DFT results

compound	symmetry	system	functional	remark	average electron effective mass [m_e]
tetragonal Na₂AgPS₄	#82	-	DFT (LDA)	-	1.03
RbHgNO3Cl2	P63/mmc	on the lattice of CsHgNO3Cl2	optB88-vdW	-	0.98
CsMg3ZnPAs2	Pmm2	-	DFT-HSE06	-	0.29
AgCuAl2S4	I-42m	+1.5% biaxial strain in the (001) plane	MS1	-	0.25
orthorhombic Rb₄O₈ICl₃	#44	-	HLE16	doubtful	1.11
Pb5S4Se	I4/m	-	DFT-r2SCAN	-	0.17
trigonal W₃Se₂Te₄	#156	+1.6% uniaxial strain along [1-100], other dimensions held	DFT (LDA)	doubtful: the gap is so narrow that the bands may be inverted	0.45
Na3CrH6	C2/m	-1.5% biaxial strain in the (001) plane	DFT (LDA)	-	0.91
trigonal SnSeO	#144	-	DFT-PBEsol	-	0.23
PbHg2S2Se	C2	on the lattice of CdHg2S2Se	AK13	-	0.44
monoclinic Pb₆STe₅	#12	+2% biaxial strain in the (010) plane	DFT-PBEsol	-	0.12
Sr2PbS3	Immm	-	optB88-vdW	-	0.25
C4H4N8O2	P21/c	-1.2% uniaxial strain along [001]	r2SCAN+D3(BJ)	-	4.55
3C-aluminum nitride	-	+4.5% shear strain between [110] and [001]	MGGAC	doubtful	0.38
trigonal WSSe	#156	+1.5% biaxial strain in the (0001) plane, other dimensions held	rev-vdW-DF2	-	0.43
Pb4ZnSeTe4	R3m	-	DFT-PBEsol	-	0.50